First-principles data

Crystal & Symmetry & Functional & Computed band gap [eV] \\
\hline
Na$_3$LaCl$_6$ & No. 148 & PBEsol+D3(BJ) & 4.63 \\
Mo$_3$Pt$_5$ & No. 65 & PBEsol & 0.00 \\